Simulation summary

At the PBEsol+SOC level, Pb₂Si₃ [R3̄m] (on the lattice of Sn2Si3) shows a calculated band gap of 0.00 eV.
At the PBEsol level, Mg₂Zn₃S₄Te [R3m] (+0.75% biaxial strain in the (0001) plane) shows a volume of 22.4 Å³ per atom.